Mn2CoB4 [Pmmm]
functional: r2SCAN
largest atomic moment: 2.73 μB
magnetisation: 0.00 T
size of the spin polarisation at Fermi level: 0.00 %
lead of parallel spins over the best other order: -22 meV per magnetic atom

CuZrO3 [P-1]
functional: r2SCAN
largest atomic moment: 0.60 μB
lead of parallel spins over the best other order: -50 meV per magnetic atom

Co3B2 [P-1]
functional: r2SCAN
largest atomic moment: 1.46 μB
magnetisation: 0.79 T
size of the spin polarisation at Fermi level: 34 %

Mo3Mn6InSi2 [Immm]
functional: r2SCAN
largest atomic moment: 3.31 μB
magnetisation: 0.00 T
size of the spin polarisation at Fermi level: 0.00 %
lead of parallel spins over the best other order: -45.4 meV per magnetic atom

CrAgAl2 [Fm-3m]
functional: r2SCAN
largest atomic moment: 3.51 μB
magnetisation: 0.72 T
size of the spin polarisation at Fermi level: 20 %
lead of parallel spins over the best other order: 87 meV per magnetic atom

Mg3NiO4 [Pm-3m]
functional: r2SCAN
largest atomic moment: 1.55 μB
magnetisation: 0.00 T
lead of parallel spins over the best other order: -211.5 meV per magnetic atom

AgMnVSe4 [Imma]
functional: r2SCAN+rVV10
largest atomic moment: 3.66 μB
magnetisation: 0.39 T
size of the spin polarisation at Fermi level: 88 %
lead of parallel spins over the best other order: 49 meV per magnetic atom

Fe2TaSi [Fm-3m]
functional: r2SCAN+rVV10
largest atomic moment: 1.31 μB
magnetisation: 0.00 T
size of the spin polarisation at Fermi level: 0.00 %
lead of parallel spins over the best other order: -88 meV per magnetic atom